Computed values

compound & space group & case & theory & remark & result \\
\hline
rhombohedral Rb$_{2}$K$_{2}$ZnBi$_{2}$ & No. 166 & - & PBEsol & - & K$_{0}$ 12 GPa \\
tetragonal Mn$_{3}$Ag$_{2}$ & No. 139 & - & WC & - & magnetic moment 2.15 Bohr magnetons per atom \\
trigonal HgMg$_{2}$S$_{2}$Te & No. 156 & - & PET-OMAD-S (machine-learned potential) & without LO-TO splitting & ω$_{max}$(Γ) 364 cm-1 \\
monoclinic Ag$_{2}$HgSnS$_{3}$Se & No. 8 & - & PBEsol & - & cell volume per atom 24.7 Å³ per atom \\
CsCl-type VRu & - & pressure: 4 GPa & BLYP & - & near-Fermi-level density of states (DOS, window half-width ≈ 0.2 eV) 1.899 states/eV per atom; Fermi-surface average of v$_{F}$ 2.784 10⁵ m/s \\
Mn2Cu3CoO6 & C2/m & - & r2SCAN & - & magnetic moment 0.83 Bohr magnetons per atom \\
triclinic AlPTe$_{2}$Se$_{2}$ & No. 1 & - & r2SCAN & - & modulus of rigidity (Hill average) 11.76 GPa; Young's modulus (Voigt–Reuss–Hill average) 29.09 GPa; polycrystalline Poisson's ratio ν (Hill average) 0.236; polycrystalline longitudinal sound velocity 2.829 km/s; v$_{t}$ (polycrystal) 1.662 km/s \\
Mo4Te5S3 & Cm & +4.5% shear strain between [001] and [010] & HSE06 & - & theoretical E$_{g}$^dir 1.384 eV \\
trigonal SrIrRhO$_{6}$ & No. 162 & - & r2SCAN & doubtful: two programs disagree under PBEsol & energy difference ΔE with respect to the P312 ordered configuration 29.91 meV atom⁻¹ \\
rhombohedral GdInS$_{2}$ & No. 166 & - & MS1 & doubtful: it includes the strain energy of another functional's geometry & heat of formation -1.40 eV/atom \\
orthorhombic TiWRu$_{3}$Al$_{3}$ & No. 25 & - & PBEsol & - & cell volume per atom 14.3 Å³ per atom \\
CaRhCoP2 & I-4m2 & +1.5% biaxial strain in the (100) plane & N12 & - & magnetic moment 0.13 Bohr magnetons per atom \\
changchengite (IrBiS) & - & under uniaxial strain of -3.6% in the [001] direction & HSE06 & doubtful & directionally averaged hole effective mass (harmonic mean) 0.360 mₑ \\
monoclinic SbB$_{3}$N$_{4}$ & No. 8 & - & r2SCAN & - & D$_{calc}$ 4.396 g/cm³; ⟨d$_{NN}$⟩ 1.549 Å; lattice parameter a 9.385 Å; b 2.635 Å; unit-cell parameter c 7.000 Å; angle β between the conventional lattice vectors a and c 113.4 deg \\
tetragonal EuCuSBr & No. 129 & - & r2SCAN & doubtful: it includes the strain energy of another functional's geometry & heat of formation -1.35 eV/atom \\
orthorhombic Ru$_{2}$Pt$_{4}$CoCu & No. 21 & - & MACE-MPA-0 (machine-learned potential) & - & cell volume per atom 14.3 Å³ per atom \\
orthorhombic HfZr$_{5}$GaSb$_{2}$ & No. 38 & -1% equibiaxial strain in (001) & LDA & - & near-Fermi-level density of states (DOS, window half-width ≈ 0.2 eV) 0.349 states/eV per atom \\
tetragonal CrOF$_{2}$ & No. 123 & - & LAK & not the ground state; doubtful: it includes the strain energy of another functional's geometry & heat of formation -2.54 eV/atom \\
AgAuZnSiTe4 & I-4 & - & evGW0@r2SCAN & - & theoretical band gap 0.62 eV \\
Ti5W & Amm2 & - & PET-OMat-S (machine-learned potential) & without LO-TO splitting & ω$_{max}$(Γ) 240 cm-1 \\
monoclinic Na$_{3}$CrH$_{6}$ & No. 12 & -1.5% equibiaxial strain in (001) & SevenNet-l3i5 (machine-learned potential) & - & cell volume per atom 11.4 Å³ per atom \\
BaPtBiO6 & P312 & - & PBEsol & - & cell volume per atom 16.3 Å³ per atom \\
Au2HgSnS2Te2 & Fmm2 & - & SCAN & - & near-Fermi-level density of states (DOS, window half-width ≈ 0.2 eV) 0.094 states/eV per atom \\
cubic Sc$_{3}$FeSn & No. 221 & - & BLYP & - & cell volume per atom 23.0 Å³ per atom \\